compound; symmetry; system; theory; remark; surface energy [J/m²]
ordered Zr0.5Ti0.5O2; C2/m; (110) surface, t_film = 3.7 Å; r2SCAN; -; 0.74
BiTl; F-43m; (110) surface, t_film = 9.7 Å; PET-OMat-S (machine-learned potential); doubtful: the cells may differ in a second way, such as a distortion that only some of them made, so their differences needn't come from the stated change; 0.17
AlScY2O6; P-6m2; (11-20) surface, t_film = 5.3 Å; PET-OMat-S (machine-learned potential); -; 1.15
Ru5Pt; Pmmn; (010) surface, 12.9 Å film; SevenNet-0 (machine-learned potential); -; 2.83
AgBa2Sb; Fm-3m; (110) surface, t_film = 14.8 Å; PBE+D3(BJ); -; 0.74
C54 TiSi2; Fddd; (100) surface, 5.9 Å film; PBE; doubtful: it includes the strain energy of another functional's geometry; 2.12
TaTiSi4; F222; (110) surface, t_film = 4.1 Å; PBEsol; -; 2.19
ordered Mg0.25Cd0.25Zn0.5S; R3m; (11-20) surface, t_film = 9.8 Å; PBEsol; -; 0.45